Simulation summary

r2SCAN+rVV10 predicts that Bi2SeS2 (space group R-3m) has a volume per atom of 27 Å³ per atom.
HSE06 gives hole transport in CsTbS2 (space group P6_3/mmc) a S (600 K, doping 1e+18 cm⁻³) of 702 μV K⁻¹, a S (600 K, doping 1e+19 cm⁻³) of 504 μV K⁻¹, a S (600 K, doping 1e+20 cm⁻³) of 308 μV K⁻¹ and a S (600 K, doping 1e+21 cm⁻³) of 130 μV K⁻¹.
r2SCAN+SOC predicts that Hf2TlC (space group P63/mmc) (remark: The undoped crystal's own electrons and holes change the coefficient by 10 μV/K or more up to 10²¹ per cm³ at 300 K, up to 10²¹ at 600 K and up to 10²¹ at 900 K, and the second set's often at heavier doping and lower temperature too. Those values hang on the overlap, and on giving electrons and holes the same relaxation time. r2SCAN can close a real gap. HSE06 gives these bands no gap) has a σ/τ (undoped, 300 K) of 330 ×10¹⁸ per Ω m s, a σ/τ (undoped, 600 K) of 340 ×10¹⁸ per Ω m s and a σ/τ (undoped, 900 K) of 340 ×10¹⁸ per Ω m s.
HSE06 gives BiAlO3 (space group Pmc21) a high-frequency dielectric constant of 4.87, a refractive index n of 2.21, a birefringence Δn of 0.182, a sub-bandgap reflectance of 0.142 and an α_e of 7.87 Å³ per formula unit.
r2SCAN gives perovskite bismuth indate (space group Pna2_1) an α_V/3 at 300 K of 9.7 ×10⁻⁶ K⁻¹, an average linear CTE (300–1000 K) of 10.4 ×10⁻⁶ K⁻¹, a fully quasi-harmonic thermal expansion coefficient at 300 K of 10.2 ×10⁻⁶ K⁻¹, a mode-averaged Grüneisen parameter ⟨γ⟩ at T = 300 K of 1.15, a thermal pressure coefficient at 300 K of 2.8 MPa/K and a ΔV_ZP/V_static of 0.47 % of volume.
HSE06+SOC gives electron transport in ordered Mg0.5Cd0.5Te0.25Se0.75 (space group C2) a S (900 K, doping 1e+18 cm⁻³) of -415 μV K⁻¹, a S (900 K, doping 1e+19 cm⁻³) of -224 μV K⁻¹ and a S (900 K, doping 1e+20 cm⁻³) of -80 μV K⁻¹.
r2SCAN+U predicts that ZnWF6 (space group R-3) has an avg. on-site spring constant k of Zn of 167 N/m, an avg. on-site spring constant k of W of 612 N/m and an avg. on-site spring constant k of F of 122 N/m.
r2SCAN+rVV10 gives RbSn2Cl5 (space group I4/mcm) a pressure coefficient of the highest-frequency mode of -5.1 cm-1/GPa, a Grüneisen parameter of the highest-frequency mode of -0.33, a lowest mode gamma of vibrations at 50 cm-1 or higher of -0.45 and a B of 17 GPa.
r2SCAN+U predicts that CuMnO2 (space group C2/m) has a Cu root mean square displacement (1D RMSD) at 298 K of 0.113 Å, a Mn root mean square displacement (1D RMSD) at 298 K of 0.072 Å and an O root mean square displacement (1D RMSD) at 298 K of 0.080 Å.
r2SCAN gives Sr3W2O9 (space group C2/c) a wavenumber of the highest-lying longitudinal polar phonon of 897 cm^-1.
HSE06+SOC gives Sr2CdAs2 (space group Cmc21) an intrinsic electrical conductivity in the a direction divided by the relaxation time at 600 K of 2.6e-05 ×10¹⁸ per Ω m s, an intrinsic electrical conductivity in the a direction divided by the relaxation time at 900 K of 0.0024 ×10¹⁸ per Ω m s, a σ_b/τ (undoped, 600 K) of 2.7e-05 ×10¹⁸ per Ω m s, a σ_b/τ (undoped, 900 K) of 0.0024 ×10¹⁸ per Ω m s, a relaxation-time-normalized electrical conductivity of the undoped crystal parallel to the c axis at 600 K of 2.4e-05 ×10¹⁸ per Ω m s and a relaxation-time-normalized electrical conductivity of the undoped crystal parallel to the c axis at 900 K of 0.0023 ×10¹⁸ per Ω m s.
r2SCAN+rVV10 gives Sr5Sn2As6 (space group Pbam) an rms displacement of As along the a axis at 298 K of 0.098 Å, a b-axis RMS displacement of As at 298 K of 0.102 Å and a square root of the c-axis mean-square displacement (MSD) of As at 298 K of 0.098 Å.
r2SCAN+U and HSE06 predicts that MoPO4 (space group Cmcm) has a static dielectric constant of 7.
r2SCAN predicts that Ga4SnS7 (space group Pc) has a static dielectric constant of 14.
HSE06+SOC predicts that electron transport in 3R-molybdenum ditelluride (space group R3m) has a highest power factor normalised by the relaxation time at 300 K of 27 ×10¹⁰ W/(m K² s), a highest power factor normalised by the relaxation time at 600 K of 63 ×10¹⁰ W/(m K² s) and a highest power factor normalised by the relaxation time at 900 K of 89 ×10¹⁰ W/(m K² s).
r2SCAN gives chalcopyrite-type zinc silicon phosphide (remark: signs depend on the cell's orientation) a SHG coefficient d14 of 52.4 pm/V.
r2SCAN+SOC gives electron transport in TaNbO5 (space group Cc) a highest power factor normalised by the relaxation time at 300 K of 6.5 ×10¹⁰ W/(m K² s), a highest power factor normalised by the relaxation time at 600 K of 16 ×10¹⁰ W/(m K² s) and a highest power factor normalised by the relaxation time at 900 K of 21 ×10¹⁰ W/(m K² s).
r2SCAN predicts that SbBO4 (space group I41/amd) (at 300 K) has a lattice thermal conductivity along the a axis of 22 W/(m K), a κ_lat (b axis) of 22 W/(m K) and a lattice thermal conductivity along the c axis of 28 W/(m K).
r2SCAN+SOC predicts that MgAu2O4 (space group I4_1/a) has a carrier concentration n = p in the undoped material at 900 K of 1.6e+16 cm^-3.
r2SCAN+SOC gives electron transport in perovskite LiNiH3 (remark: The undoped crystal's own electrons and holes change the coefficient by 10 μV/K or more up to 10²¹ per cm³ at 300 K, up to 10²¹ at 600 K and up to 10²¹ at 900 K, and the second set's often at heavier doping and lower temperature too. Those values hang on the overlap, and on giving electrons and holes the same relaxation time. r2SCAN can close a real gap. HSE06 gives these bands no gap) a highest power factor normalised by the relaxation time at 300 K of 0.52 ×10¹⁰ W/(m K² s), a highest power factor normalised by the relaxation time at 600 K of 1.1 ×10¹⁰ W/(m K² s) and a highest power factor normalised by the relaxation time at 900 K of 2.3 ×10¹⁰ W/(m K² s).
r2SCAN predicts that Rh2CuB (space group Cmcm) has a temperature coefficient of resistance (TCR) at 300 K of 0.38 % per K, an electrical resistivity at 77 K of 1.9 micro-ohm cm, a lowest 8 nm nanowire resistivity among the three axes at 300 K of 16 micro-ohm cm, a current-weighted carrier mean free path ℓ (300 K) of 8.0 nm, a Drude momentum relaxation time at 300 K of 17 fs and an electronic thermal conductivity LσT at 300 K (Wiedemann–Franz) of 55 W/(m K).
HSE06 gives NaY(PO4)F (space group C2/m) a high-frequency dielectric constant of 2.68, a refractive index n of 1.64, a birefringence Δn of 0.030, a sub-bandgap reflectance of 0.058 and an α_e of 8.25 Å³ per formula unit.
r2SCAN gives hafnium tetrafluoride (space group P4_2/m) an avg. on-site spring constant k of Hf of 440 N/m and an avg. on-site spring constant k of F of 148 N/m.
r2SCAN+SOC predicts that electron transport in Ag2MgSnSe4 (space group I-42m) (remark: The undoped crystal's own electrons and holes change the coefficient by 10 μV/K or more up to 10¹⁸ per cm³ at 600 K and up to 10¹⁹ at 900 K, and the second set's often at heavier doping and lower temperature too. Those values hang on the gap, and on giving electrons and holes the same relaxation time. r2SCAN usually makes a gap too narrow. HSE06 gives these bands a gap of 0.97 eV) has a S (300 K, doping 1e+18 cm⁻³) of -217 μV K⁻¹, a S (300 K, doping 1e+19 cm⁻³) of -78 μV K⁻¹ and a S (300 K, doping 1e+20 cm⁻³) of -26 μV K⁻¹.